Simulation summary

[r²SCAN] AuBiLi2 (space group F-43m, No. 216): formation energy = -0.5 eV atom⁻¹
[optB88-vdW] O6PbSnTi2 (space group P4/mmm, No. 123), with the lattice vectors of PbSnZr2O6 (remark: doubtful): CBM effective mass = 0.77 m_0
[GW (G₀W₀@PBE)] w-boron nitride, ε_[11-20] = -2%, uniaxial: computed E_g = 6.5 eV; vs lab value: unstrained BN (phase not stated): band gap 6.4 eV (300 K, indirect)
[PBE+D3] K5LiSe3 (space group P-62m, No. 189): CBM effective mass = 0.29 m_0
[PBEsol] Co3Cr3Ir2 (space group P-6m2, No. 187): computed E_g = 0.0 eV
[rigid-ion Morse (force field)] barium digermanate (space group P-1, No. 2): arithmetic mean of the Voigt and Reuss shear moduli = 62.00 GPa, Young's modulus E in the Hill approximation = 154.2 GPa, Poisson's ratio (Voigt–Reuss–Hill average) = 0.243, longitudinal wave velocity of the polycrystalline aggregate = 5.502 km/s, transverse sound velocity v_t of the polycrystalline aggregate = 3.205 km/s, Debye temperature derived from elastic moduli = 456.5 K
[MS2] LiAgTa2O6 (space group R3) (remark: doubtful: it includes the strain energy of another functional's geometry): formation energy = -2.3 eV atom⁻¹
[LDA] CdSnO2 (space group P4mm): atomic volume = 16 Å³/atom